Simulation summary

SnSiO4 (I-4), -3.6% uniaxial strain along [100]
functional: r²SCAN
volume per atom: 17.4 Å³/atom

tetragonal TiPtAu<sub>2</sub> (P4/mmm, #123)
functional: LDA
total magnetic moment per atom: 0.27 μB per atom

rhombohedral C<sub>5</sub>N<sub>4</sub> (R3c, #161)
functional: PBEsol+D3(BJ)
ΔE<sub>f</sub>: 0.75 eV per atom

GaAlAsSb (P3m1)
functional: mBEEF
conduction-band effective mass: 0.15 mₑ